{"compound": "Zr6As2O", "space_group": "#12", "system": "P interstitial", "method": "r2SCAN", "E_bind (single P interstitial) [eV]": 2.20, "ΔV_rel(P_i) [Å^3]": 17.7, "change in total magnetic moment of the cell on adding one P atom [μ_B]": 0.00}
{"compound": "In2AlN3", "space_group": "#36", "system": "P interstitial", "method": "r2SCAN", "E_bind (single P interstitial) [eV]": -4.45, "ΔV_rel(P_i) [Å^3]": 21.2, "change in total magnetic moment of the cell on adding one P atom [μ_B]": 1}
{"compound": "Zr3O", "space_group": "R32", "system": "interstitial P", "method": "r2SCAN", "E_bind (single P interstitial) [eV]": 1.80, "ΔV_rel(P_i) [Å^3]": 15.9, "change in total magnetic moment of the cell on adding one P atom [μ_B]": 0.00}
{"compound": "Fe7InN2", "space_group": "#225", "system": "P interstitial", "method": "r2SCAN", "remark": "with the framework broken", "E_bind (single P interstitial) [eV]": -2.07}